Crystal	Functional	Remark	Result
the gas-phase reaction GaH2Me → GaH + CH4	transition-state theory on r²SCAN-D4//PBE0-D3(BJ)	not checked against measurements	log10 k_uni (s⁻¹) in the high-pressure limit at 200 °C -13.9; log10 k_uni (s⁻¹) in the high-pressure limit at 300 °C -9.0; log10 k_uni (s⁻¹) in the high-pressure limit at 400 °C -5.6
the gas-phase reaction HfEt(OMe)3 → HfH(OMe)3 + C2H4	transition-state theory on r²SCAN-D4//PBE0-D3(BJ)	not checked against measurements	log10 k_uni (s⁻¹) in the high-pressure limit at 300 °C -0.4; log10 k_uni (s⁻¹) in the high-pressure limit at 400 °C 1.6